First-principles data

crystal; space group; case; theory; remark; workfunction [eV]
Hf2ZnN; -; (11-20)-oriented slab, thickness: approx. 10 Å, indexing: ordered cell, substitution: Cd for outermost Zn; DFT-PBEsol; -; 3.56
TiPd4 (1 1 0); I4/m, no. 87; film thickness 8.7 Å; hybrid DFT (HSE06); -; 4.34
Sr2MgZnBi4 (1 0 0); I-4m2, no. 119; film thickness 6.8 Å; hybrid DFT (HSE06); -; 4.18
BaPd5Ga2 (0 1 0); Immm, no. 71; film thickness 10.6 Å; DFT-PBEsol; -; 3.94
Fe4Co3; -; (001) film, about 10 Å thick ({100} on the underlying cubic axes); hybrid DFT (HSE06); -; 3.69
LuFe4Ge2; P42/mnm; (100) surface, 7.0 Å film; HSE12; doubtful; 4.87
NbCoGe; P63mc; (11-20) surface, 8.0 Å film; DFT (LDA); -; 4.48
Ti3Cu2 (1 1 0); I4/mmm, no. 139; film thickness 8.7 Å; DFT (LDA); -; 4.29
Y3Pt2AuZn3; P-62m; (10-10) surface, 18.9 Å film; DFT-PBEsol; -; 3.33
SrCuO4 (0 0 1); P-1, no. 2; film thickness 12.2 Å; r²SCAN+D3(BJ); -; 5.07
ScTe (1 1 0); P4/nmm, no. 129; film thickness 11.3 Å; BEEF-vdW; -; 3.71
HfZrSn2Se8; -; nanosheet; DFT-PBEsol; doubtful; 5.83